With DFT-r2SCAN, we obtain for an O vacancy with added N near the interface of amorphous HfO2 on amorphous In3GaZn2O8 (0.5 Å into the amorphous In3GaZn2O8 from interface 1) (remark: one site in one model; shallow levels aren't counted; includes a wider rearrangement of the stack) an equilibrium charge state for EF = E_VBM of a-In3GaZn2O8 of 4 e and an equilibrium defect charge in the n-type limit, EF = EC of amorphous In3GaZn2O8 of -1 e.